## Cu<sub>2</sub>In<sub>2</sub>O<sub>5</sub> (space group Pna2<sub>1</sub>)
r2SCAN results
Cu 3d orbital occupancy per atom: 9.2
centroid of the occupied Cu 3d PDOS (E<sub>VBM</sub> = 0): -2.29 eV
In 5s orbital occupancy per atom: 0.6
centroid of the occupied In 5s PDOS (E<sub>VBM</sub> = 0): -5.85 eV
In 5p orbital occupancy per atom: 0.7
centroid of the occupied In 5p PDOS (E<sub>VBM</sub> = 0): -4.32 eV

## MgMnRhCu (space group I-4m2)
r2SCAN results
Mn 3d orbital occupancy per atom: 5.5
manganese 3d band centre (filled states only, Fermi level at zero): -3.28 eV
Rh 4d orbital occupancy per atom: 8.8
rhodium 4d band centre (filled states only, Fermi level at zero): -2.64 eV
Cu 3d orbital occupancy per atom: 9.8
copper 3d band centre (filled states only, Fermi level at zero): -3.37 eV

## LaAu3In7 (space group R-3c)
r2SCAN results
In 5s orbital occupancy per atom: 1.2
indium 5s band centre (filled states only, Fermi level at zero): -5.52 eV
In 5p orbital occupancy per atom: 2.1
indium 5p band centre (filled states only, Fermi level at zero): -3.44 eV

## ordered Zr<sub>4.5</sub>Ti<sub>0.5</sub>In (space group P4/mmm)
r2SCAN results
In 5p orbital occupancy per atom: 2.5
indium 5p band centre (filled states only, Fermi level at zero): -2.32 eV